{"formula": "O₃SrZn₂", "sg": "Immm", "xc": "PBEsol", "shear modulus (Hill average) [GPa]": 57.91, "Young's modulus (Hill average) [GPa]": 151.3, "Poisson's ratio (Hill average)": 0.307, "longitudinal speed of sound in a polycrystal [km/s]": 5.878, "transverse speed of sound in a polycrystal [km/s]": 3.105}
{"formula": "CdSiP2", "sg": "I-42d", "xc": "PBEsol", "volume [Å³ per atom]": 21}
{"formula": "Al₂Pd₃Zn", "sg": "P4/mmm", "xc": "PBEsol", "lowest optical phonon at the zone centre (negative if imaginary) [cm⁻¹]": 90.88}
{"formula": "Lu₃Zr", "sg": "Pm3̄m", "xc": "SOGGA", "lowest optical phonon at the zone centre (negative if imaginary) [cm⁻¹]": 97.41}
{"formula": "Al₂As₂BP", "sg": "I4̄m2", "xc": "PET-MAD-S 1.6 (machine-learned potential)", "remark": "without LO-TO splitting", "top optical phonon [cm⁻¹]": 593}
{"formula": "MoN₂NbTi₂", "sg": "P4mm", "xc": "PBEsol", "remark": "doubtful: the cells may differ in a second way, such as a distortion that only some of them made, so their differences needn't come from the stated change", "energy of mixing from TiMoN and TiNbN in the P4/nmm structure [meV/atom]": 40.39}
{"formula": "Pb₂SSe₂Sn", "sg": "P3̄m1", "xc": "r2SCAN", "remark": "doubtful: the gap is so narrow that the bands may be inverted", "mean electron mass [electron masses]": 0.12}
{"formula": "ZrNbAs", "sg": "I4/mmm", "xc": "r2SCAN+SOC", "density of states within about 0.2 eV of the Fermi level [states/eV per atom]": 0.511}